Within AM05, FeB-type TiSi (Pnma) (+1.5% uniaxial strain along [001]) is found to have a N(E) within ~0.2 eV of EF of 0.314 states/eV per atom, an energy difference ΔE with respect to the unstrained lattice of 3.017 meV per atom and a uniaxial stress σ (positive in tension) of 4.259 GPa.

tetragonal LaOCl (P4/nmm, No. 129) (+4.5% (100) biaxial strain, out-of-plane dimension fixed) was studied in LAK, where its average electron effective mass equals 1.03 m0.

CsCu2Cl3 (Cmcm, No. 63) (under biaxial strain of -0.8% in the (001) plane) was studied in DFT-r2SCAN, where its maximum first-shell bond length around cesium equals 3.633 Å and its (001) out-of-plane strain equals 0.711 %.

ordered Mo0.25W0.75 (Fm-3m, No. 225) (under biaxial strain of +1% in the (001) plane) was studied in PET-MAD-S 1.6 (machine-learned potential), where its energy difference ΔE with respect to the unstrained lattice equals 4.038 meV per atom and its average in-plane stress (tensile positive) equals 4.093 GPa.